DFT results

AlH(CH3)2 adsorbed on Al/Cu-terminated θ-CuAl2(101) by rev-vdW-DF2 (remark: this method missed its lab check on binding energies) => adsorption Gibbs free energy ΔG_ads(T, p) at T = 200 °C and p = 10 Pa, harmonic approximation -0.09 eV, adsorption Gibbs free energy ΔG_ads(T, p) at T = 300 °C and p = 10 Pa, harmonic approximation 0.17 eV, adsorption Gibbs free energy ΔG_ads(T, p) at T = 400 °C and p = 10 Pa, harmonic approximation 0.42 eV